DFT results

Crystal; Symmetry; Functional; Energy of mixing from HgS and CdS in the P42/mnm structure [meV/atom]
HgCdS2; Cmmm, no. 65; PET-OMAD-S (machine-learned potential); 5.072